Zn2CdSe3(10-10) surface in P31m, thickness t = 6.1 Å / r2SCAN meta-GGA / surface energy 0.37 J m⁻²
HoCu2In in Fm-3m, (110) surface, 4.6 Å film / MACE-MPA-0 (machine-learned potential) / surface energy 1.05 J m⁻²
Y5InSe4 in I4/m, (110) surface, 12.9 Å film / BLYP (remark: doubtful: it includes the strain energy of another functional's geometry) / surface energy 0.46 J m⁻²
epsilon-HFeO2 in Pmn21, (100) surface, 8.3 Å film / r2SCAN meta-GGA (remark: doubtful: two programs disagree under PBEsol) / surface energy 1.14 J m⁻² [observed: HFeO2 (lepidocrocite (γ), Cmcm): mean surface energy = 0.62 J/m² (surface enthalpy, unhydrated surface)]
CdCu2GeS3Te(010) surface in Cm, thickness t = 15.8 Å / PET-OMAD-S+D3(BJ) (machine-learned potential) / surface energy 0.83 J m⁻²
perovskite CoYbO3(100) surface, thickness t = 10.8 Å / SCAN (remark: doubtful: it includes the strain energy of another functional's geometry) / surface energy 2.01 J m⁻²
Ga3AlSeTe5 in Cm, (010) surface, 8.3 Å film / DFT-LDA (remark: doubtful: it includes the strain energy of another functional's geometry) / surface energy 0.39 J m⁻²
Au3InSbBi(010) surface in P21/m, thickness t = 4.1 Å / r2SCAN meta-GGA (remark: doubtful: it includes the strain energy of another functional's geometry) / surface energy 0.38 J m⁻²